Simulation summary

the rupture of the Si–N linkage of Si(NHSiH₃)(OH)₂-NHSiH₃, a molecular model of silicon nitride, by F⁻ together with NH₄⁺ in aqueous medium (3 more waters included explicitly, 1 mol dm⁻³ etchant with its components already associated, proceeds associatively) was studied in PBE0-D3(BJ)/SMD//B3LYP-D4 (remark: this method missed its lab check; the change with temperature is unreliable; ωB97M-V's Si-N barriers are far below those from measured etch rates), where its log₁₀(k_TST/s⁻¹) per bond (80 °C, [preassociated etchant] = 1 M) equals 4.1. Within optB88-vdW//rev-vdW-DF2, CH₃OH* dissociation to CH₃O* + H* on CH₃/Ru(0001) with 5.9 CH₃ species/nm² (cell cross-section 1.02 nm^2) (remark: not checked against measurements) is found to have a ΔE_rxn (species adsorbed separately) of -0.59 eV. Within r2SCAN+rVV10//rev-vdW-DF2, OH adsorbed on Si-terminated PtSi(011) (axes b < a < c) precovered with 15.8 Si per nm² (cell cross-section 1.58 nm^2) (remark: the same calculation in rev-vdW-DF2 missed its lab check on clean surfaces; the surface itself rearranges; the layer rearranges into a lower form than its reference; the search may have missed a lower arrangement of the layer) is found to have a formation energy relative to H₂O(g) and H₂(g) of -1.36 eV and a shift in adsorption energy vs. the clean surface (positive if weaker) of 0.34 eV. An O atom (neighbours In at 2.13 Å (which has 5 O), In at 2.29 Å (5 O), In at 2.32 Å (6 O), In at 2.33 Å (5 O); 2.4 Å from the defect) at an O vacancy (charge 0; the missing O was bonded to 3 In; nearest metals In at 1.9 Å, In at 1.9 Å, In at 2.5 Å, In at 3.0 Å and Ga at 3.4 Å) in amorphous indium gallium zinc oxide with an atomic ratio of In:Ga:Zn = 3:2:1 was studied in LAK on r2SCAN geometries (remark: such values missed their lab check; a learned potential made the glass), where its ¹⁷O quadrupole coupling C_Q (eQV_zz/h) equals -2.30 MHz and its quadrupole asymmetry parameter η equals 0.54. amorphous HfO₂ with 6.7 F per nm², with adsorbed Si₂Cl₆ (coverage 0.84 per nm², reacted: split into Si2FCl5 (with F from the surface, on Hf) and Cl (on Hf), 1 Si-Cl bond opened) was studied in rev-vdW-DF2//r2SCAN+rVV10 (remark: not checked against measurements; one small patch, and a learned potential made the glass; the surface is metastable, as it has a lower form; other products may be lower), where its reactive chemisorption energy, gas-phase reference (negative = exothermic) equals -0.91 eV. Within transition-state theory on RPBE//r2SCAN+rVV10, the reaction N-Zr(NMe2)3* + NH3 → N-Zr(NH2)(NMe2)2* + HNMe2 (co-reactant's ligand exchange; following N-H* + Zr(NMe2)4 → N-Zr(NMe2)3* + HNMe2; the grafted Zr is bonded to one NH and one NH2 of the surface) on β-Si₃N₄(0001) with 6.0 surface NH₂ and 6.0 surface NH species per square nanometre (periodic surface cell, 1.50 nm²) (remark: r2SCAN+rVV10 missed its lab check on barriers) is found to have a log k (base 10, s⁻¹) referenced to the adsorbed state, T = 300 °C of 2.2 and a log k (base 10, s⁻¹) referenced to the adsorbed state, T = 400 °C of 3.6. Within r2SCAN, a silicon dangling bond back-bonded to three oxygen atoms near the interface of SiO₂ with Si₀.₇₅Ge₀.₂₅(110) coherently strained to Si (4.3 Å into the amorphous SiO2 from interface 2, total charge 0, reaction: Si-H + H′2 → Si-H′ + HH′) (remark: one path at one site in one model; the same calculation in HSE06 missed its lab check) is found to have a forward reaction barrier of 2.50 eV, a reverse barrier of 2.41 eV and a reaction energy of 0.09 eV. Within PBEsol on HSE06 geometries, Ag_Si in zinc-blende Si₀.₅Ge₀.₅ (#216) (an ordered alloy, charge -1, spin 1, about C3v symmetry, nucleus: Ge with 4 Si at 2.40 to 2.41 Å, 6.05 Å from the atom with the most spin, mean of 6 alike) (remark: the ground state is unsure) is found to have a Voronoi atomic spin population ρ of 0.031 electrons. a single lead adatom supported on monolayer PtS₂ in the 1T phase was studied in rev-vdW-DF2 (remark: the same calculation in r2SCAN+rVV10 missed its lab check on metal adatoms), where its ΔE_ads from the free atom (negative = exothermic) equals -1.817 eV. The band of the O-H stretch of weakly hydrogen-bonded OH bonded to Si (the higher in wavenumber of 2 such; one mode per cell) at the reacting site before the step Hf-O-H* + AlMe3 → Hf-O-AlMe2* + CH4 (earlier: HfCl4 binds at O-H and loses Cl as HCl, then H2O replaces the grafted group's Cl with OH, releasing HCl (three times)) on SiO₂(101) (α-cristobalite, 4.9 single silanols/nm²) (supercell cross-section 1.6 nm²) was studied in r2SCAN+rVV10 (remark: such values missed their lab check in r2SCAN+rVV10), where its harmonic frequency ω equals 3777 cm⁻¹ and its harmonic frequency of the deuterated isotopologue (D replacing H) equals 2751 cm⁻¹. the elementary step C₂H₂* → 2CH* on the Rh(100) surface was studied in optB88-vdW//rev-vdW-DF2 (remark: the same calculation in rev-vdW-DF2 missed its lab check), where its activation barrier relative to the adsorbed reactant equals 1.30 eV and its ETS − E(gas-phase reactant) equals -1.90 eV. Within r2SCAN on r2SCAN+rVV10 geometries, one Ne atom in amorphous SnO2 (remark: not checked against measurements; a learned potential made the glass) is found to have a solution energy at the most stable site (relative to the free gas, negative if bound, median of 5 cells) of 0.65 eV. Within DD-PBE0 on HSE06 geometries, a Ga_Al-Ca_Al pair in wurtzite aluminum nitride (#186) (+1 charge state, S = 1, near-C1 symmetry) is found to have a N↑ − N↓ summed over all Al atoms of 0.00 electrons, a N↑ − N↓ summed over all Ca atoms of 0.10 electrons, a N↑ − N↓ summed over all Ga atoms of -0.01 electrons and a N↑ − N↓ summed over all N atoms of 1.91 electrons. Within r2SCAN+rVV10, Mo single atom on free-standing 1L h-BN with a four-atom vacancy cluster (one N plus three neighbours) terminated by 6 H, one per rim atom (TS for passing through the sheet) is found to have a minimum Mo–H distance of 2.08 Å. Within PBEsol on r2SCAN geometries, Zn diffusion by exchange with a vacancy in AlIr (#221) (substituting for Al, as a complex with a vacant Al site) (remark: the same calculation in r2SCAN missed its lab check; an upper bound) is found to have an Ea for diffusion at constant cv of 2.49 eV. WCl₅ on GaN(0001) with 75% of top Ga sites capped by NH₂ and 25% by NH₃ (adsorbed as the whole molecule, 0.95 per square nanometre) was studied in rev-vdW-DF2//r2SCAN+rVV10 (remark: not checked against measurements; the slab has an unscreened polarization field; a bond of the surface opens), where its ΔE_ads (negative means binding) equals -0.76 eV.